Computed values

According to r²SCAN with HSE06 band edges, a lanthanum-for-barium substitution in Ba3(VO)2(PO4)4 (P-1, no. 2) (2i site at (0.42, 0.79, 0.41)) (remark: further charges may be stable) has a ZPL position for hole capture by a center of charge 0 of 2.16 eV, a Franck–Condon shift for hole capture at charge 0 of 0.76 eV, a mean energy of the phonons coupled to hole capture by a centre of charge 0 of 95 meV, a lower limit on the Huang–Rhys factor for hole capture by a center of charge 0 of 8.0, a classical NMP hole-capture barrier (initial charge state 0) of 0.64 eV and a vertical emission energy for radiative hole capture by the 0 state of 1.40 eV.
According to DD-RSH-CAM, an iridium-for-zirconium substitution in tetragonal zirconium oxide has a ZPL position for hole capture by a center of charge -1 of 3.63 eV, a Franck–Condon shift for hole capture at charge -1 of 0.93 eV, a mean energy of the phonons coupled to hole capture by a centre of charge -1 of 78 meV, a classical NMP hole-capture barrier (initial charge state -1) of 1.95 eV, a vertical emission energy for radiative hole capture by the -1 state of 2.70 eV and an emission linewidth at 300 K for hole capture by the -1 charge state of 0.67 eV.